DFT results

4H-SiC, H at an interstitial site neighboring a C-on-Si antisite defect (Hᵢ–C_Si), at a cubic (k) Si lattice site, total spin moment 1 μB in the 0 charge state and 0 μB in the -1 charge state / HSE06 + one-dimensional multiphonon theory (remark: such values missed their lab check badly, and real capture can be far faster) / direct nonradiative multiphonon electron capture cross section at room temperature, initial charge state 0 3e-14 cm² / direct nonradiative multiphonon electron capture cross section at T = 150 K, initial charge state 0 4.2e-14 cm² / direct nonradiative multiphonon electron capture cross section at T = 450 K, initial charge state 0 2.5e-14 cm² / direct multiphonon electron capture coefficient at room temperature for the defect in charge state 0 5.9e-07 cm³/s / activation energy of the electron capture cross-section near 300 K, charge state 0 -0.01 eV
gas-phase reaction Cu(NMe2) → CuH + MeN=CH2 / transition-state theory on r2SCAN-D4//PBE0-D3(BJ) (remark: not checked against measurements) / log10 k∞ (s⁻¹) at 200 °C -2.2 / log10 k∞ (s⁻¹) at 300 °C 0.5 / log10 k∞ (s⁻¹) at 400 °C 2.5